Calculated properties

Task: estimate the rev-vdW-DF2 result for CH3NC(CH3)NCH2 adsorbed on the Al/Rh-terminated RhAl(110) surface (remark: this method missed its lab check).
Answer: adsorption energy (negative if bound) -2.60 eV and formation energy (against CH4(g), NH3(g) and H2(g)) 3.54 eV